Computed values

Compound; Space group; Case; Theory; Remark; Result
Co3MnSc2; P-3m1, no. 164; in the Sc2MnRh3 lattice; DFT-PBEsol; -; "density of electronic states g(E) within roughly 0.2 eV on either side of the Fermi level 0.627 states/eV per atom; electron spin polarization in an energy window around E_F 2.02 %; maximum local spin moment 3.264 Bohr magnetons"
CoPt; Pnma; -; DFT-r2SCAN; -; bulk modulus K 233 GPa
LaPtAu2; C2/c; at 3 GPa; SevenNet-0 (machine-learned potential); -; cell volume per atom 21.4 Å³ per atom
Pt2Zr3S7Se3; P3m1, no. 156; -; r2SCAN+rVV10; -; computed energy band gap 0.19 eV
Sn8GeC7; P-4, no. 81; -; DFT-r2SCAN; -; density of electronic states g(E) within roughly 0.4 eV on either side of the Fermi level 0.335 states/eV per atom
C4H7BrINTe2; Cc, no. 9; +2% uniaxial deformation along [001], cell otherwise fixed; DFT-HSE06; doubtful: a control may not isolate what it is meant to, or may not be quite as described; electron band mass 4.81 mₑ
Ga2Si2S7; C2/m, no. 12; -; DFT-PBEsol; -; wavenumber of the lowest-lying optical phonon at the Brillouin zone centre (negative if imaginary) -148.0 cm⁻¹
Mo2Co; I4/mcm; -0.75% uniaxial strain along [110]; SevenNet-0 (machine-learned potential); -; "total energy per atom referenced to zero strain 0.221 meV/atom; applied uniaxial stress (σ > 0 for tension) -0.674 GPa"